Simulation summary

| formula | space group | system | method | result |
|---|---|---|---|---|
| Al4Sb3As | P-43m | - | revPBE+D3(BJ) | theoretical VBM–CBM gap 0.80 eV |
| MoNbS4 | Cm, monoclinic | free-standing 2D crystal, 1 ML | r2SCAN+rVV10 | vacuum work function 6.19 eV |